Calculated properties

crystal  space group  case  theory  remark  result
2H-MoTe2  P63/mmc  substitutional Li on the Mo site (LiMo)  DD-RSH-CAM  -  0–0 transition energy for electron capture starting from charge state 0 0.85 eV; reorganization energy for electron capture by the q = 0 defect 0.11 eV; mean energy of the phonons coupled to electron capture by a center of charge 0 20 meV; lower-bound Huang-Rhys factor for capture of an electron by the defect with charge 0 5.5; classical electron capture barrier for charge state 0 1.26 eV; PL peak position for radiative electron capture by the 0 charge state 0.74 eV
orthorhombic ZrPbO3  -  substitutional Fe on the Zr site (FeZr)  HSE  this method missed its lab check on levels  ZPL for capture of a valence-band hole (initial charge state -2) 2.49 eV; reorganization energy for hole capture by the q = -2 defect 1.05 eV; average phonon energy for hole capture in charge state -2 66 meV; lower bound to the Huang-Rhys S factor for hole capture at a centre in charge state -2 15.9; classical barrier height Eb for nonradiative h⁺ capture at q = -2 0.49 eV; vertical emission energy for radiative hole capture by the -2 state 1.44 eV
ordered AlSb0.75As0.25  P-43m  Au interstitial (Au_i), ordered phase of the alloy  HSE  a lower state may be missing; a charge may not be stable; this method missed its lab check on levels  ZPL for capture of a valence-band hole (initial charge state 0) 1.07 eV; reorganization energy for hole capture by the q = 0 defect 0.20 eV; average phonon energy for hole capture in charge state 0 17 meV; classical barrier height Eb for nonradiative h⁺ capture at q = 0 0.97 eV; vertical emission energy for radiative hole capture by the 0 state 0.87 eV; PL FWHM (300 K, hole capture, initial charge 0) 0.24 eV
ordered Ga0.875Al0.125As  F-43m  Mn interstitial (Mn_i), ordered phase of the alloy  DD-RSH-CAM  a lower state may be missing; this method missed its lab check on levels  ZPL for capture of a valence-band hole (initial charge state +1) 1.43 eV; reorganization energy for hole capture by the q = +1 defect 0.46 eV; vertical emission energy for radiative hole capture by the +1 state 0.97 eV; PL FWHM (300 K, hole capture, initial charge +1) 0.37 eV
ZrSiO4  I41/amd  Ta on Zr's site  HSE  this method missed its lab check on levels  ZPL for capture of a valence-band hole (initial charge state 0) 4.73 eV; reorganization energy for hole capture by the q = 0 defect 0.91 eV; average phonon energy for hole capture in charge state 0 96 meV; lower bound to the Huang-Rhys S factor for hole capture at a centre in charge state 0 9.5; classical barrier height Eb for nonradiative h⁺ capture at q = 0 3.98 eV; vertical emission energy for radiative hole capture by the 0 state 3.81 eV
ordered Hf0.5Zr0.5O2  P-1  substitutional Ag on the Hf site (AgHf), ordered phase of the alloy  DD-RSH-CAM  -  ZPL for capture of a valence-band hole (initial charge state -3) 3.38 eV; reorganization energy for hole capture by the q = -3 defect 1.18 eV; average phonon energy for hole capture in charge state -3 60 meV; lower bound to the Huang-Rhys S factor for hole capture at a centre in charge state -3 19.7; classical barrier height Eb for nonradiative h⁺ capture at q = -3 1.01 eV; vertical emission energy for radiative hole capture by the -3 state 2.19 eV
sellaite (MgF2)  -  Fe interstitial (Fe_i)  HSE  a lower state may be missing; this method missed its lab check on levels  ZPL for capture of a valence-band hole (initial charge state +1) 6.08 eV; reorganization energy for hole capture by the q = +1 defect 2.13 eV; vertical emission energy for radiative hole capture by the +1 state 3.95 eV; PL FWHM (300 K, hole capture, initial charge +1) 0.93 eV
InAl3As4  P-43m  Ta on In's site, an ordered alloy  DD-RSH-CAM  -  0–0 transition energy for electron capture starting from charge state +1 1.31 eV; reorganization energy for electron capture by the q = +1 defect 0.13 eV; mean energy of the phonons coupled to electron capture by a center of charge +1 35 meV; lower-bound Huang-Rhys factor for capture of an electron by the defect with charge +1 3.8; classical electron capture barrier for charge state +1 2.62 eV; PL peak position for radiative electron capture by the +1 charge state 1.18 eV